Simulation summary

clean Cu(111), one impact of a neutral 50 eV Ar atom, θi = 30° from the normal, impact parameters b1 = 0.44 Å and b2 = 1.77 Å (both top-layer Cu), Ts = 0 K, at F_max on the projectile by r2SCAN (remark: not checked against measurements; one trajectory, not a mean) -> E_pot − E_pot(slab at rest, projectile at ∞) 27.61 eV
free-standing single-layer hexagonal BN, one impact of a neutral 25 eV Ar atom, incident along the normal, on a line that passes 0.08 Å from N at the top and 1.38 Å from B at the top, slab at 0 K, at the moment of the greatest force on the projectile by PBEsol on r2SCAN geometries (remark: not checked against measurements; one trajectory, not a mean) -> E_pot − E_pot(slab at rest, projectile at ∞) 9.42 eV
Cl-covered monoclinic HfO2(-111) with 2.3 terminal (on-top) and 6.9 bridging Cl per nm², one impact of a neutral 25 eV Ar atom, perpendicular incidence, impact site 0.1 Å from the centre of the largest hollow among the top atoms, path missing O (0.6 Å below the top) by 0.14 Å and Hf (0.1 Å below the top) by 1.89 Å, slab temperature 0 K, at the time of peak projectile force by RPBE on r2SCAN geometries (remark: not checked against measurements; one trajectory, not a mean) -> E_pot − E_pot(slab at rest, projectile at ∞) 13.35 eV
amorphous InGaZnO4 with no surface termination, one impact of a neutral 25 eV Ar atom, at normal incidence, lateral offsets 1.57 Å from Ga (1.9 Å down from the top) and 1.76 Å from O (2.2 Å down from the top), surface at 0 K, at F_max on the projectile by PBEsol on r2SCAN geometries (remark: not checked against measurements; one trajectory, not a mean; a learned potential made the glass) -> E_pot − E_pot(slab at rest, projectile at ∞) 4.83 eV
hydroxylated α-cristobalite SiO2(101) with 4.9 nm⁻² single (≡Si–OH) silanols, one impact of a neutral 50 eV Ar atom, normal incidence aimed 0.60 Å from H and 1.31 Å from O, these being 0.1 Å above and 0.3 Å below the top respectively, slab at 0 K, at F_max on the projectile by RPBE on r2SCAN geometries (remark: not checked against measurements; one trajectory, not a mean) -> E_pot − E_pot(slab at rest, projectile at ∞) 27.29 eV
clean Ru(0001), one impact of a neutral 25 eV F atom, 0 K slab, normal-incidence trajectory whose line lies 0.77 Å from one Ru at the top and 1.30 Å from another Ru 2.0 Å under the top, taken at the projectile's force maximum by RPBE on r2SCAN geometries (remark: not checked against measurements; one trajectory, not a mean) -> E_pot − E_pot(slab at rest, projectile at ∞) 14.62 eV
NH2- and NH-containing a-Si3N4 in a rearranged atomic configuration, one impact of a neutral 50 eV Ar atom, impact at θi = 55°, aimed 1.34 Å off H lying 2.4 Å below the top and 1.36 Å off N lying 3.0 Å below the top, slab held at 0 K, at the moment of strongest force on the projectile by RPBE on r2SCAN geometries (remark: not checked against measurements; one trajectory, not a mean; a learned potential made the glass) -> E_pot − E_pot(slab at rest, projectile at ∞) 22.86 eV
(100)-oriented Si slab with a 2×1 reconstruction and every dimer atom singly terminated by H, one impact of a neutral 25 eV H atom, normal incidence, b = 1.92 Å and 0.14 Å to Si atoms at 1.2 Å and 2.5 Å below the top respectively, Ts = 0 K, taken at maximum projectile force by r2SCAN (remark: not checked against measurements; the pseudopotentials make the closest collision's repulsion too low; one trajectory, not a mean) -> E_pot − E_pot(slab at rest, projectile at ∞) 22.72 eV
bare TiN(100), one impact of a neutral 50 eV Ar atom, incident at 55° from the normal, on a line that passes 1.89 Å from N at the top and 1.72 Å from Ti 0.2 Å below the top, slab at 0 K, at the moment of the greatest force on the projectile by r2SCAN (remark: not checked against measurements; one trajectory, not a mean) -> E_pot − E_pot(slab at rest, projectile at ∞) 15.45 eV
AlN(0001), with NH2 on three in four of the top Al atoms and NH3 on the rest, one impact of a neutral 50 eV Ar atom, incident along the normal, on a line that passes 0.88 Å from H 0.5 Å above the top and 0.77 Å from H 0.3 Å above the top, slab at 0 K, at the moment of the greatest force on the projectile by RPBE on r2SCAN geometries (remark: not checked against measurements; one trajectory, not a mean) -> E_pot − E_pot(slab at rest, projectile at ∞) 13.76 eV
clean W(110), one impact of a neutral 50 eV Ar atom, θi = 75° from the normal, impact parameters b1 = 1.83 Å and b2 = 1.43 Å (both top-layer W), Ts = 0 K, at F_max on the projectile by PBEsol on r2SCAN geometries (remark: not checked against measurements; one trajectory, not a mean) -> E_pot − E_pot(slab at rest, projectile at ∞) 3.25 eV
clean Ge(100) surface with the p(2×2) buckled-dimer reconstruction, one impact of a neutral 50 eV Ar atom, polar angle 0°, aim offset 0.1 Å from the middle of the largest open gap between the top atoms, incoming line 1.88 Å from Ge (1.6 Å below top) and 0.26 Å from Ge (3.0 Å below top), 0 K substrate, at the moment the projectile feels the largest force by RPBE on r2SCAN geometries (remark: not checked against measurements; one trajectory, not a mean) -> E_pot − E_pot(slab at rest, projectile at ∞) 33.67 eV
free-standing single-layer graphene, one impact of a neutral 25 eV Cl atom, impacting along the normal, in-plane distances 1.10 Å and 1.11 Å from two uppermost C atoms, at 0 K, when the force on the projectile peaks by RPBE on r2SCAN geometries (remark: not checked against measurements; one trajectory, not a mean) -> E_pot − E_pot(slab at rest, projectile at ∞) 13.96 eV
amorphous Al2O3 with no surface termination, one impact of a neutral 50 eV Ar atom, at normal incidence, lateral offsets 0.83 Å from O (1.5 Å down from the top) and 1.21 Å from Al (1.9 Å down from the top), surface at 0 K, at F_max on the projectile by r2SCAN+rVV10 on r2SCAN geometries (remark: not checked against measurements; one trajectory, not a mean; a learned potential made the glass) -> E_pot − E_pot(slab at rest, projectile at ∞) 15.13 eV
clean Mo(110), one impact of a neutral 75 eV Ar atom, incident along the normal, aimed at a point 0.1 Å from the middle of the widest gap between the top atoms, trajectory axis 1.56 Å from a surface-top Mo and 1.72 Å from another surface-top Mo, slab temperature 0 K, at maximum force on the projectile by r2SCAN (remark: not checked against measurements; one trajectory, not a mean) -> E_pot − E_pot(slab at rest, projectile at ∞) 44.98 eV
monolayer of WSe2, one impact of a neutral 35 eV Ar atom, incident along the normal, aimed at a point 0.1 Å from the middle of the widest gap between the top atoms, on a line that passes 1.81 Å from Se at the top and 1.94 Å from Se at the top, slab at 0 K, at the moment of the greatest force on the projectile by r2SCAN (remark: not checked against measurements; one trajectory, not a mean) -> E_pot − E_pot(slab at rest, projectile at ∞) 12.72 eV